Simulation summary

clean (100) surface of TiN, reaction MoO2Cl2 → MoO2Cl* + Cl* at a full inhibitor layer of 1-hexyne (bound by BuCCH → C6H9* + ½ H2; 5.6 per nm²), 1.78 nm² cell by r2SCAN+rVV10 (remark: not checked against measurements) => reaction energy (from the separated reactants to the adsorbed products) -2.77 eV
an O vacancy in amorphous Ga-Zn oxide (Ga:Zn = 2:1), 168-atom sample no. 3, Fermi level at the conduction band minimum, against ½O2 by HSE06 (remark: a learned potential made the glass; not checked against measurements) => lowest formation energy plus long-range migration barrier (charge +2) 4.94 eV
beta-Si3N4 (space group P63/m), Ge on Si's site next to P on Si's site, charge +1 by r2SCAN (remark: such values missed their lab check) => initial-state N 1s binding-energy shift from the perfect crystal (one atom 0.8 Å from the defect's centre) 1.50 eV, initial-state N 1s binding-energy shift from the perfect crystal (one atom 2.1 Å from the defect's centre) 1.49 eV, initial-state N 1s binding-energy shift from the perfect crystal (one atom 2.2 Å from the defect's centre) 0.66 eV, initial-state Si 2p binding-energy shift from the perfect crystal (mean over 2 atoms 2.6 Å from the defect's centre) 0.67 eV, initial-state N 1s binding-energy shift from the perfect crystal (one atom 2.7 Å from the defect's centre, the lower in value of 2 sorts there) 0.63 eV, initial-state N 1s binding-energy shift from the perfect crystal (one atom 2.7 Å from the defect's centre, the higher in value of 2 sorts there) 1.43 eV
OH-terminated amorphous SiO2 (4.1 OH nm⁻²), imidazole adsorbed, 1.45 nm² cell by transition-state theory on optB88-vdW//r2SCAN+rVV10 (remark: not checked against measurements; one patch of a glass that a learned potential made; the slab has a lower form) => Arrhenius activation energy of molecular desorption (250 °C) 1.35 eV, log10 of the rate constant of molecular desorption in s⁻¹ (150 °C) 0.9, log10 of the rate constant of molecular desorption in s⁻¹ (250 °C) 4.0, log10 of the rate constant of molecular desorption in s⁻¹ (350 °C) 6.1, log10 of the rate constant of molecular desorption in s⁻¹ (450 °C) 7.5
bare GaAs (110) substrate, Si atom (in C3H9Si; bonded to 3 C, and to As of the surface) of the adsorbed product of the step SiMe3(NMe2) → SiMe3* + NMe2*, coverage 0.74 per nm² by HSE06 ΔSCF on r2SCAN+rVV10 geometries (remark: its lab check passed, but had no case like this; the product may have lower forms) => core-level Si 2p3/2 binding energy (from the vacuum level of the adsorbate-free surface, calibrated to one measured line) 105.18 eV
reaction Ni(acac)2* → Ni(acac)* + acac* on Si-terminated NiSi2(111), acac: acetylacetonate by harmonic transition-state theory on RPBE//rev-vdW-DF2 (remark: no saddle, and the path may rise further) => log10 of the backward rate constant in s⁻¹ (300 °C, per site at unit coverages) -7.4, log10 of the reaction probability per collision from the gas (300 °C) -13.8
the reaction Al(C2H5)2(Cp)* → Al(C2H5)2* + (Cp)* on Al-terminated Al3Ta(110) by r2SCAN+rVV10//rev-vdW-DF2 (remark: the same calculation in rev-vdW-DF2 missed its lab check) => activation barrier from the adsorbed reactant 0.20 eV, energy of the transition state relative to the gas-phase reactant -0.67 eV
an isolated pair of neutral Br and Rh atoms, lowest electronic state found, relative to the separate atoms by scalar-relativistic PBE0 (remark: not checked against measurements; the basis may hold a barely bound electron too tightly) => interaction energy (0.35 Å apart) 6472.6 eV, interaction energy (0.4 Å apart) 4563.7 eV
substrate-free Hf0.5Zr0.5O2 film 5 cation layers thick, cut parallel to the (-111) plane of the monoclinic P21/c crystal, Hf and Zr in alternate planes, with 1 × (O replaced by 2 F) on each face per 44 Å² cell by r2SCAN+rVV10 (remark: not checked against measurements) => change from the bulk in the spacing between cation layers 1 and 2 (counted from the face with the higher vacuum level) -0.7 %, change from the bulk in the spacing between cation layers 2 and 3 (counted from the face with the higher vacuum level) 0.0 %, change from the bulk in the spacing between cation layers 3 and 4 (counted from the face with the higher vacuum level) 0.1 %, change from the bulk in the spacing between cation layers 4 and 5 (counted from the face with the higher vacuum level) -0.3 %
unsupported (110) nanosheet comprising 8 cationic layers of orthorhombic Pca21-ZrO2, polar axis c, with 2 H2O taken up on each face per 37 Å² cell by r2SCAN+rVV10 (remark: not checked against measurements) => effective coordination number in cation layer 1 (counted from the surface, mean of both faces) 6.1, effective coordination number in cation layer 2 (counted from the surface, mean of both faces) 6.5, effective coordination number in cation layer 3 (counted from the surface, mean of both faces) 6.7, effective coordination number in cation layer 4 (counted from the surface, mean of both faces) 6.7
(2×1)-reconstructed Si(100) surface with each dimer atom capped by one Cl, C atom (in C2H4O; bonded to 3 H and C) of reacted MeCHO (inserted into a surface Si-Si bond), coverage 0.85 per nm² by PBEsol ΔSCF on r2SCAN+rVV10 geometries (remark: not checked against measurements; other products may be lower) => core-level C 1s binding-energy shift (relative to C bonded to 3 H and C in gaseous MeCHO) -1.63 eV
gas-phase dissociation WO2Me2⁺ → W(O)Me2 + O⁺ by ωB97M-V//ωB97X-D3(BJ) (remark: not checked against measurements; a ground state's spin is unsure) => dissociation energy at 0 K 10.74 eV
InGaZnO4 (amorphous), O atom (bonded to 1 In, 1 Ga and 1 Zn; 2.65 Å from the defect) at an O vacancy holding two H (charge +2; as one H on metal and a hydroxyl; the missing O was bonded to 2 Ga and 1 Zn; nearest metals Ga at 2.0 Å, Zn at 2.1 Å, Ga at 2.5 Å, Ga at 3.1 Å and In at 3.4 Å) by r2SCAN (remark: such values missed their lab check; a learned potential made the glass) => quadrupole coupling C_Q of ¹⁷O 4.87 MHz, field-gradient asymmetry η 0.27
H solute at the Σ5(210)[001] STGB in fcc Cu, one solute atom per 0.86 nm² by r2SCAN (remark: this method missed its lab check) => segregation energy from an interstitial site in bulk Cu (negative if bound) (most stable site) -0.28 eV
gas-phase bond fission of YCl2I yielding YCl2 + I by r2SCAN-D4//ωB97X-D3(BJ) (remark: not checked against measurements) => bond dissociation energy at 0 K 3.88 eV
gas-phase reaction Al(C2H5)2(CH3) → Al(C2H5)2 + CH3 by a collision-limit estimate on ωB97M(2)//PBE0-D3(BJ) with Lindemann falloff (remark: not checked against measurements) => log10 of an upper bound on the rate constant in s⁻¹ (300 °C, in 100 Pa of N2) -14.3